When HfZrTi6O16 [Pmmm] is calculated with MACE-MPA-0 (machine-learned potential) (remark: doubtful: the cell and its end members may not have kept one structure), the enthalpy of mixing ΔH_mix from the Immm end members HfTi₃O₈ and ZrTi₃O₈ is 0.316 meV atom⁻¹.